{"compound": "monoclinic Pb2Pt3O8", "space_group": "No. 12", "method": "r2SCAN+rVV10", "m*_DOS,h [m0]": 3.3, "effective density of states in the valence band at 300 K [cm^-3]": 1.5e+20, "splitting of the top two valence bands [eV]": 0.46}
{"compound": "orthorhombic Pb2IF3", "space_group": "No. 63", "method": "r2SCAN meta-GGA", "m*_DOS,h [m0]": 3.7, "effective density of states in the valence band at 300 K [cm^-3]": 1.8e+20, "splitting of the top two valence bands [eV]": 0.00}
{"compound": "monoclinic ordered GeSe0.5S0.5", "space_group": "No. 11", "method": "r2SCAN+rVV10", "m*_DOS,h [m0]": 1.3, "effective density of states in the valence band at 300 K [cm^-3]": 3.7e+19, "splitting of the top two valence bands [eV]": 0.43}
{"compound": "triclinic C24H26N2O14Zn2", "space_group": "No. 2", "method": "r2SCAN+rVV10", "m*_DOS,h [m0]": 10, "effective density of states in the valence band at 300 K [cm^-3]": 8e+20, "splitting of the top two valence bands [eV]": 0.93}